First-principles data

When a Zn atom (bonded to 5 O; 2.44 Å from the defect) at interstitial H (charge -1; as a hydroxyl; nearest metals Ga at 2.3 Å, Ga at 2.4 Å, Zn at 2.4 Å, In at 2.6 Å and Zn at 2.7 Å) in InGaZnO4 with an amorphous structure is calculated with r2SCAN (remark: such values missed their lab check; a learned potential made the glass; it may ionize in a larger cell; metals trap two of the electrons, and in HSE06 such forms are almost never as stable as charge +1; includes a lasting rearrangement of the glass), the electric quadrupole interaction constant C_Q(⁶⁷Zn) is 21.6 MHz and the quadrupole asymmetry parameter η is 0.19.
When a Zn atom (bonded to 4 O; 2.50 Å from the defect) at interstitial H (charge +1; as a hydroxyl; nearest metals Ga at 2.5 Å, Zn at 2.5 Å, Zn at 2.5 Å, Zn at 2.6 Å and Zn at 2.9 Å) in In-Ga-Zn oxide (amorphous, 1:1:4 metal atomic ratio) is calculated with LAK on r²SCAN geometries (remark: such values missed their lab check; a learned potential made the glass), the electric quadrupole interaction constant C_Q(⁶⁷Zn) is -16.2 MHz.
When a Zn atom (bonded to 4 O; 3.51 Å from the defect) at an O vacancy (charge +2; the missing O was bonded to 1 Ga and 3 Zn; nearest metals Zn at 2.3 Å, Zn at 2.4 Å, Ga at 2.7 Å, Zn at 2.7 Å and Zn at 3.2 Å) in amorphous oxide of Ga and Zn in the atomic ratio 1:5 is calculated with HSE06 on r²SCAN geometries (remark: such values missed their lab check; a learned potential made the glass), the electric quadrupole interaction constant C_Q(⁶⁷Zn) is 11.9 MHz.
When a Zn atom (bonded to 4 O; 2.74 Å from the defect) at interstitial H (charge +1; as a hydroxyl; nearest metals In at 2.6 Å, In at 2.7 Å, Zn at 2.7 Å, Zn at 2.8 Å and Zn at 3.0 Å) in In-Ga-Zn oxide (amorphous, 2:1:2 metal atomic ratio) is calculated with LAK on r²SCAN geometries (remark: such values missed their lab check; a learned potential made the glass), the electric quadrupole interaction constant C_Q(⁶⁷Zn) is 39.3 MHz.
We ran LAK on r²SCAN geometries on a Zn atom (bonded to 4 O at 1.96 to 2.07 Å) in In-Ga-Zn oxide (amorphous, 5:1:3 metal atomic ratio) (sample 3, generated by quenching, no defect introduced) (remark: such values missed their lab check; a learned potential made the glass) and found that its electric quadrupole interaction constant C_Q(⁶⁷Zn) is 11.8 MHz.
When a Zn atom (bonded to 5 O; 2.83 Å from the defect) at interstitial H (charge +1; as a hydroxyl; nearest metals In at 2.5 Å, In at 2.6 Å, Zn at 2.7 Å, In at 2.8 Å and Zn at 2.8 Å) in amorphous In-Ga-Zn oxide (In:Ga:Zn = 1:1:2) is calculated with HSE06 on r²SCAN geometries (remark: such values missed their lab check; a learned potential made the glass), the electric quadrupole interaction constant C_Q(⁶⁷Zn) is 31.7 MHz.
When a Zn atom (bonded to 4 O at 1.92 to 2.05 Å) in amorphous In-Ga-Zn oxide (In:Ga:Zn = 2:1:3) (defect-free, quenched sample 1) is calculated with HSE06 on r²SCAN geometries (remark: such values missed their lab check; a learned potential made the glass), the electric quadrupole interaction constant C_Q(⁶⁷Zn) is 21.7 MHz.
When a Zn atom (bonded to 4 O; 3.42 Å from the defect) at an O vacancy holding two H (charge 0; as two H on metals; the missing O was bonded to 2 In and 1 Ga; nearest metals Ga at 1.8 Å, In at 2.1 Å, Zn at 3.0 Å, In at 3.2 Å and Zn at 3.4 Å) in In-Ga-Zn oxide (amorphous, 5:1:6 metal atomic ratio) is calculated with r2SCAN (remark: such values missed their lab check; a learned potential made the glass; includes a lasting rearrangement of the glass), the electric quadrupole interaction constant C_Q(⁶⁷Zn) is 23.5 MHz and the quadrupole asymmetry parameter η is 0.41.
We ran HSE06 on r²SCAN geometries on a Zn atom (neighbours O at 1.98, 2.01 and 2.02 Å; H at 1.69 Å; nearest metal Zn at 2.79 Å; 1.68 Å from the defect) at an O vacancy holding one H (charge -1; as H on metal; the missing O was bonded to 4 Zn; nearest metals Zn at 1.8 Å, Zn at 1.9 Å, Zn at 2.1 Å, Zn at 2.7 Å and Zn at 3.1 Å) in amorphous oxide of In and Zn in the atomic ratio 1:5 (remark: such values missed their lab check; a learned potential made the glass; it may ionize in a larger cell; metals trap two of the electrons, and in HSE06 such forms are almost never as stable as charge +1) and found that its electric quadrupole interaction constant C_Q(⁶⁷Zn) is 14.1 MHz and its quadrupole asymmetry parameter η is 0.41.
When a Zn atom (bonded to 4 O; 3.75 Å from the defect) at an O vacancy holding one H (charge +1; as H on metal; the missing O was bonded to 3 Ga; nearest metals Ga at 1.8 Å, Ga at 2.0 Å, Ga at 2.3 Å, Ga at 3.3 Å and Zn at 3.4 Å) in amorphous oxide of Ga and Zn in the atomic ratio 2:1 is calculated with HSE06 on r²SCAN geometries (remark: such values missed their lab check; a learned potential made the glass), the electric quadrupole interaction constant C_Q(⁶⁷Zn) is -10.1 MHz.
We ran HSE06 on r²SCAN geometries on a Zn atom (bonded to 4 O; 2.77 Å from the defect) at an O vacancy holding one H (charge -1; as H on metal; the missing O was bonded to 1 Ga and 3 Zn; nearest metals Ga at 1.6 Å, Zn at 1.6 Å, Ga at 2.0 Å, Ga at 3.2 Å and Ga at 3.3 Å) in In-Ga-Zn oxide (amorphous, 1:3:2 metal atomic ratio) (remark: such values missed their lab check; a learned potential made the glass; it may ionize in a larger cell; metals trap two of the electrons, and in HSE06 such forms are almost never as stable as charge +1) and found that its electric quadrupole interaction constant C_Q(⁶⁷Zn) is -22.4 MHz.
When a Zn atom (neighbours O at 1.98, 2.00 and 2.12 Å; H at 1.62 Å; nearest metal In at 3.02 Å; 1.62 Å from the defect) at an O vacancy holding one H (charge +1; as H on metal; the missing O was bonded to 3 In and 1 Zn; nearest metals In at 1.9 Å, Zn at 2.0 Å, In at 2.5 Å, In at 3.1 Å and Zn at 3.5 Å) in In-Ga-Zn oxide (amorphous, 4:2:3 metal atomic ratio) is calculated with r2SCAN (remark: such values missed their lab check; a learned potential made the glass), the electric quadrupole interaction constant C_Q(⁶⁷Zn) is 26.8 MHz and the quadrupole asymmetry parameter η is 0.73.
When a Zn atom (bonded to 3 O at 1.91 to 1.95 Å) in amorphous In-Zn oxide (In:Zn = 1:3) (defect-free, quenched sample 3) is calculated with r²SCAN with semicore states (remark: such values missed their lab check; a learned potential made the glass), the electric quadrupole interaction constant C_Q(⁶⁷Zn) is 47.9 MHz.
When a Zn atom (bonded to 4 O at 1.91 to 2.05 Å) in In-Ga-Zn oxide (amorphous, 3:1:2 metal atomic ratio) (sample 4, generated by quenching, no defect introduced) is calculated with LAK on r²SCAN geometries (remark: such values missed their lab check; a learned potential made the glass), the electric quadrupole interaction constant C_Q(⁶⁷Zn) is -18.4 MHz.
We ran r2SCAN on a Zn atom (bonded to 4 O; 3.46 Å from the defect) at interstitial H (charge +1; as a hydroxyl; nearest metals Zn at 2.3 Å, Zn at 2.4 Å, In at 2.4 Å, Zn at 2.4 Å and In at 2.8 Å) in amorphous oxide of In and Zn in the atomic ratio 1:2 (remark: such values missed their lab check; a learned potential made the glass) and found that its electric quadrupole interaction constant C_Q(⁶⁷Zn) is 33.3 MHz and its quadrupole asymmetry parameter η is 0.25.
When a Zn atom (bonded to 4 O at 1.90 to 2.08 Å) in amorphous oxide of Ga and Zn in the atomic ratio 1:1 (sample 2, generated by quenching, no defect introduced) is calculated with HSE06 on r²SCAN geometries (remark: such values missed their lab check; a learned potential made the glass; the sign means little, as η is near 1), the electric quadrupole interaction constant C_Q(⁶⁷Zn) is -25.0 MHz.